DFT results

a single Ir adatom on Hf(0001) | PBEsol | shortest adatom–Hf bond length at the saddle point of the hop with the lowest activation energy 2.48 Å | adatom height at the transition state of the easiest hop, relative to the clean surface's outermost atom 1.76 Å | adatom local spin magnetic moment, magnitude, by Hirshfeld analysis at the saddle of the minimum-barrier hop 0.00 μ_B